Computed values

Crystal & Case & Method & Remark & Result \\
\hline
amorphous InGaZnO4 (cooled at 270 K/ps) & O atom (bonded to 3 In and 1 Ga; 3.62 Å from the defect) at an O vacancy (charge +2; the missing O was bonded to 1 In, 1 Ga and 2 Zn; nearest metals In at 2.2 Å, Ga at 2.4 Å, Zn at 2.4 Å, Zn at 2.5 Å and In at 3.6 Å) & LAK on r²SCAN geometries & such values missed their lab check; a learned potential made the glass & ¹⁷O QCC (C_Q) 2.36 MHz \\
SnFCl$_2$⁻(g) → SnCl$_2$⁻(g) + F(g) & - & ωB97M-V//ωB97X-D3(BJ) & not checked against measurements & dissociation energy (T = 0 K) 5.39 eV \\
amorphous indium gallium zinc oxide with an atomic ratio of In:Ga:Zn = 10:1:1 & O atom (neighbours In at 2.08 Å (which has 6 O), In at 2.18 Å (6 O), In at 2.26 Å (6 O), In at 2.63 Å (5 O); 2.6 Å from the defect) at an O vacancy (charge 0; the missing O was bonded to 2 In and 1 Zn; nearest metals In at 1.7 Å, In at 1.9 Å, Zn at 2.1 Å, In at 3.4 Å and In at 3.5 Å) & r2SCAN & not checked against measurements; a learned potential made the glass; it may ionize in a larger cell; with the core hole its sign may differ & O 1s BE shift (initial state only) vs. mean O BE of the defect-free film -0.08 eV; change in the atom's initial-state O 1s binding energy on introducing the defect 0.35 eV \\
gas-phase reaction PdMe2(PMe3)2 → PdMe(PMe3)2 + Me & - & a collision-limit estimate on ωB97M-V//PBE0-D3(BJ) & not checked against measurements & log10 k$_∞$ (s⁻¹), upper bound, 200 °C -6.0; log10 k$_∞$ (s⁻¹), upper bound, 300 °C -1.6; log10 k$_∞$ (s⁻¹), upper bound, 400 °C 1.5 \\